Task: estimate the PBE+D3(BJ) result for Sb₂Se₂Te [R3̄m, #166] (+3% biaxial strain in the (0001) plane, indexed on the ordered cell).
Answer: cell length a 4.232 Å and cell length c 27.96 Å
Experimentally, unstrained Sb2Se2Te (tetradymite type, R-3m) has a = 4.115 Å.

Task: estimate the PBE result for Mn substituting for Sc in ScSbO4 [Cmmm] (1 in 4).
Answer: cell length a 6.626 Å, b 7.011 Å, cell length c 3.132 Å, average distance from the dopant site to its 6 nearest neighbors 2.040 Å and per-atom volume change ΔV/V0 -1.181 %